Compound; Symmetry; Theory; Remark; Energy of mixing from Pt10AuAlP2 and Pt10AuAlAs2 in the Pmmm structure [meV/atom]
orthorhombic Pt10AuAlAsP; #25; r²SCAN; doubtful: it includes the strain energy of another functional's geometry; 3.312